First-principles data

Within r2SCAN (Freysoldt), vacancy on a fourfold site next to Ti and Sr in HfO2 at a relative chemical potential Δμ(O) of −3 eV is found to have a first-electron trap depth of 1.38 eV, a first-electron relaxation energy of 0.974 eV and an effective U of 0.678 eV.